Calculated properties

Compound; System; Method; Remark; Maximum total ionisation cross section by electron impact [Å²]; Position of the maximum in the electron ionisation cross-section [eV]
gaseous BMe2(PH3); name: dimethyl(phosphine)boron; binary-encounter-Bethe (BEB) theory on Hartree-Fock orbitals with an ωB97M-V threshold; not checked against measurements; 13.3; 66
gaseous W(CO)4(NCMe); name: (acetonitrile)tetracarbonyltungsten; binary-encounter-Bethe (BEB) theory on Hartree-Fock orbitals with an ωB97M-V threshold; "not checked against measurements; its ionization threshold is unsure; Hartree-Fock's electronic state may differ from DFT's"; 22.9; 82